Simulation summary

Task: estimate the HSE06 + SOC result for electrons in La2Be2GeO7 [P-421m].
Answer: thermopower at 600 K for a doping level of 1e+18 cm⁻³ -501 μV/K, thermopower at 600 K for a doping level of 1e+19 cm⁻³ -306 μV/K, thermopower at 600 K for a doping level of 1e+20 cm⁻³ -131 μV/K and thermopower at 600 K for a doping level of 1e+21 cm⁻³ -32 μV/K

Q: What does HSE06 + SOC give for electrons in MgScO(BO3) [Pnma]?
A: The thermopower at 600 K for a doping level of 1e+18 cm⁻³ is -691 μV/K, the thermopower at 600 K for a doping level of 1e+19 cm⁻³ is -493 μV/K, the thermopower at 600 K for a doping level of 1e+20 cm⁻³ is -296 μV/K and the thermopower at 600 K for a doping level of 1e+21 cm⁻³ is -103 μV/K.

Task: estimate the HSE06 + SOC result for hole transport in Cs2S2O8 [P2_1/c] (remark: The holes are so heavy that they may hop rather than move in bands, which the calculation assumes).
Answer: thermopower at 600 K for a doping level of 1e+18 cm⁻³ 858 μV/K, thermopower at 600 K for a doping level of 1e+19 cm⁻³ 660 μV/K, thermopower at 600 K for a doping level of 1e+20 cm⁻³ 461 μV/K and thermopower at 600 K for a doping level of 1e+21 cm⁻³ 260 μV/K

Task: estimate the r2SCAN + SOC result for negative charge carriers (e⁻) in SrGa12O19 [P6_3/mmc].
Answer: thermopower at 600 K for a doping level of 1e+18 cm⁻³ -421 μV/K, thermopower at 600 K for a doping level of 1e+19 cm⁻³ -230 μV/K and thermopower at 600 K for a doping level of 1e+20 cm⁻³ -78 μV/K

Q: What does HSE06 + SOC give for negative charge carriers (e⁻) in TaMnFeGe [F-43m]?
A: The thermopower at 600 K for a doping level of 1e+18 cm⁻³ is -532 μV/K, the thermopower at 600 K for a doping level of 1e+19 cm⁻³ is -335 μV/K, the thermopower at 600 K for a doping level of 1e+20 cm⁻³ is -154 μV/K and the thermopower at 600 K for a doping level of 1e+21 cm⁻³ is -34 μV/K.

Task: estimate the r2SCAN + SOC result for electrons in TiGeTe4 [Cmc21] (remark: The undoped crystal's own electrons and holes change the coefficient by 10 μV/K or more up to 10¹⁸ per cm³ at 300 K, up to 10¹⁹ at 600 K and up to 10²⁰ at 900 K, and the second set's often at heavier doping and lower temperature too. Those values, of which some even have their sign reversed, hang on the gap, and on giving electrons and holes the same relaxation time. r2SCAN usually makes a gap too narrow).
Answer: thermopower at 600 K for a doping level of 1e+18 cm⁻³ -6 μV/K

Q: What does r2SCAN + SOC give for negative charge carriers (e⁻) in Ca2GaGeP [P2_1/m] (remark: The undoped crystal's own electrons and holes change the coefficient by 10 μV/K or more up to 10¹⁹ per cm³ at 300 K, up to 10²⁰ at 600 K and up to 10²⁰ at 900 K, and the second set's often at heavier doping and lower temperature too. Those values, of which some even have their sign reversed, hang on the gap, and on giving electrons and holes the same relaxation time. r2SCAN usually makes a gap too narrow. HSE06 gives these bands a gap of 0.34 eV)?
A: The thermopower at 600 K for a doping level of 1e+19 cm⁻³ is -4 μV/K.

Task: estimate the HSE06 + SOC result for hole transport in SrZnOSe [P6_3mc].
Answer: thermopower at 600 K for a doping level of 1e+18 cm⁻³ 568 μV/K, thermopower at 600 K for a doping level of 1e+19 cm⁻³ 372 μV/K, thermopower at 600 K for a doping level of 1e+20 cm⁻³ 197 μV/K and thermopower at 600 K for a doping level of 1e+21 cm⁻³ 86 μV/K

Task: estimate the r2SCAN + SOC result for hole transport in SrCuSbTe3 [P2_1/m] (remark: The undoped crystal's own electrons and holes change the coefficient by 10 μV/K or more up to 10¹⁹ per cm³ at 600 K and up to 10²⁰ at 900 K, and the second set's often at heavier doping and lower temperature too. Those values, of which some even have their sign reversed, hang on the gap, and on giving electrons and holes the same relaxation time. r2SCAN usually makes a gap too narrow. HSE06 gives these bands a gap of 0.89 eV).
Answer: thermopower at 600 K for a doping level of 1e+18 cm⁻³ 11 μV/K and thermopower at 600 K for a doping level of 1e+21 cm⁻³ 22 μV/K

Q: What does HSE06 + SOC give for electrons in LaZr2F11 [Ibam]?
A: The thermopower at 600 K for a doping level of 1e+18 cm⁻³ is -745 μV/K, the thermopower at 600 K for a doping level of 1e+19 cm⁻³ is -546 μV/K, the thermopower at 600 K for a doping level of 1e+20 cm⁻³ is -348 μV/K and the thermopower at 600 K for a doping level of 1e+21 cm⁻³ is -150 μV/K.

Q: What does HSE06 + SOC give for hole transport in Cs2TeOF4 [Cmcm] (remark: The holes are so heavy that they may hop rather than move in bands, which the calculation assumes)?
A: The thermopower at 600 K for a doping level of 1e+18 cm⁻³ is 845 μV/K, the thermopower at 600 K for a doping level of 1e+19 cm⁻³ is 646 μV/K, the thermopower at 600 K for a doping level of 1e+20 cm⁻³ is 448 μV/K and the thermopower at 600 K for a doping level of 1e+21 cm⁻³ is 247 μV/K.

Q: What does HSE06 + SOC give for hole transport in SrMg2FeH8 [P-3m1] (remark: The holes are so heavy that they may hop rather than move in bands, which the calculation assumes)?
A: The thermopower at 600 K for a doping level of 1e+18 cm⁻³ is 889 μV/K, the thermopower at 600 K for a doping level of 1e+19 cm⁻³ is 690 μV/K, the thermopower at 600 K for a doping level of 1e+20 cm⁻³ is 492 μV/K and the thermopower at 600 K for a doping level of 1e+21 cm⁻³ is 294 μV/K.